crystal, symmetry, case, theory, remark, result, lab value
WPt3, P63/mmc, "tantalum atom occupying a tungsten lattice site, 1 in 6", r²SCAN, -, lattice constant a 5.527 Å; c-axis lattice parameter 4.636 Å; average nearest-neighbor distance at the 12-coordinate dopant site 2.786 Å; atomic volume change ΔΩ/Ω0 0.359 %, -
CdI2-type VBr2, P-3m1, "two-dimensional structure, 4 layers", PBEsol+DMFT, not the ground state, maximum PM-phase persistent d-shell moment 2.992 μB; maximum instantaneous local moment of a d shell 3.076 μB, -
Ag3Al, C2/m, -, r²SCAN, -, V/N 16.6 Å³/atom, -
AlPS4, C2/m, "neutral P interstitial, 48-atom cell", HISS, doubtful: the result may have an error that comes from the set-up or the analysis, largest atomic spin magnetic moment 0.277 μB, -
PtNi3Al4, I4/mmm, "neutral aluminum-on-platinum antisite, 32-atom cell, from the pure elements", r2SCAN+rVV10, -, formation enthalpy 2.38 eV, -
MgLa2Zn3Al4, C222, "Hg substituting for Al (site 1 of 3), 1 in 12", mTASK, -, density of states within about 0.4 eV of the Fermi energy 0.284 states/eV per atom, -
MgCd2S3, P3m1, "N substituting for S (site 1 of 6), 1 in 18", TASK, "doubtful: the moment doesn't fit the electron count, so bands are partly filled on this k-mesh", total spin magnetic moment of the cell 0.872 μB; largest atomic spin magnetic moment 0.277 μB, -
ordered In0.2Ga0.8As (100), I-4m2, 4.1 Å film, HSE, -, calculated minimum direct band gap 1.975 eV, "In0.2Ga0.8As (alloy, F-43m): band gap 1.13 eV (film, 300 K, direct; epitaxial single crystal on (100) GaAs, n = 1e17-1e18 cm-3, electroreflectance)"
TaPd9Sb2, P4/mmm, "zinc atom occupying a palladium lattice site (site 1 of 4), 11.1% Zn", r²SCAN, -, lattice constant a 4.048 Å; c-axis lattice parameter 11.82 Å; average nearest-neighbor distance at the 12-coordinate dopant site 2.730 Å; atomic volume change ΔΩ/Ω0 0.896 %, -
DySI, Pmmn, "two-dimensional structure, 1 layer", BEEF-vdW, not the ground state, E_vac − E_CBM 6.51 eV, -
Cd5HgSeTe5, P3m1, "neutral tellurium self-interstitial, 36-atom cell", r²SCAN, -, calculated widest gap in the density of states around EF 0.632 eV; calculated gap between the highest occupied and lowest unoccupied levels 0.632 eV, -
GaAl2P3 (10-10), P31m, 5.8 Å film, optB88-vdW, doubtful: it includes the strain energy of another functional's geometry, surface energy per unit area 1.00 J m⁻², -
ZnCoTe2O6, P21/c, -, rev-vdW-DF2, -, largest atomic spin magnetic moment 2.546 μB, -
Ru2CuAl3, Cmmm, -, MACE-MPA-0 (machine-learned potential), -, formation energy -0.62 eV atom⁻¹, -
ordered Cs0.5Rb0.5Na2P, Pmm2, -, SevenNet-0 (machine-learned potential), doubtful: it relaxed to a cell whose proportions differ from the given one's by over 8%, V/N 32.1 Å³/atom, -
Ag5Se, P-62m, "(10-10) surface, 4.4 Å film", HISS, -, workfunction 4.06 eV, -
Ti2ZrMoSe7Te, Pm, -, r²SCAN, doubtful: it includes the strain energy of another functional's geometry, mixing energy relative to Ti2Zr2Se7Te and Ti2Mo2Se7Te in the Pm structure 35.93 meV per atom, -
PrAlGe, I41md, -, MACE-MPA-0 (machine-learned potential), -, formation energy -0.69 eV atom⁻¹, -
ordered Al0.625In0.375Se, Cm, -, rev-vdW-DF2, -, formation energy -0.65 eV atom⁻¹, -
InAl5P3Sb3, P3m1, "Cd substituting for In, 1 in 4", DFT-LDA, -, calculated gap between the highest occupied and lowest unoccupied levels 0.000 eV, -
Pd5AuAs, P4/mmm, "neutral vacancy on the gold sublattice, 28-atom cell, from the pure elements", rMS-RPBEl, doubtful: it includes the strain energy of another functional's geometry, formation enthalpy 1.86 eV, -
VNi2Al (110), Fm-3m, 8.1 Å film, GGA-PBEsol, -, surface energy per unit area 2.17 J m⁻², -
MgNiSi (010), Pnma, 11.9 Å film, HSEsol, -, density of states within about 0.2 eV of the Fermi energy 0.298 states/eV per atom, -
Tl3CdBi, P21/m, -, SevenNet-0 (machine-learned potential), doubtful: it relaxed to a cell whose proportions differ from the given one's by over 8%, formation energy 0.00 eV atom⁻¹, -
Ru4Zn2GaGe, P4/mmm, "silicon atom occupying a germanium lattice site, 1 in 4", MS-B86bl, -, density of states within about 0.4 eV of the Fermi energy 0.972 states/eV per atom, -
Ag6SnSb, P4/mmm, -, DFT-LDA, -, density of states within about 0.4 eV of the Fermi energy 0.279 states/eV per atom, -
ZrGe2N4, R3m, "In substituting for Ge (3-fold site), 1 in 8", GGA-PBEsol, -, ΔE_sub 1.23 eV, -
Ta2Te3, -, "neutral vacancy on the tellurium sublattice (site 3 of 3) in a sheet, 30-atom cell", GGA-PBEsol, -, density of states within about 0.4 eV of the Fermi energy 0.430 states/eV per atom, -
AuCu6Sn5, P-6m2, "neutral vacancy on the tin sublattice (site 3 of 3), 36-atom cell, from the pure elements", HSE, doubtful: it includes the strain energy of another functional's geometry, formation enthalpy 1.06 eV, -
Ba2FeBiO6, I4/mmm, "neutral vacancy on the oxygen sublattice, 30-atom cell", GGA-PBEsol, not the ground state, density of states within about 0.4 eV of the Fermi energy 0.349 states/eV per atom; spin polarisation of the electronic states near the Fermi level -78.18 %; total spin magnetic moment of the cell 9.007 μB; largest atomic spin magnetic moment 2.842 μB, -
BaFe2Si2, I4/mmm, -, HSE, -, calculated bandgap 0.00 eV, -
NbRu2NiAl2, Amm2, -, WC, -, density of states within about 0.4 eV of the Fermi energy 0.551 states/eV per atom, -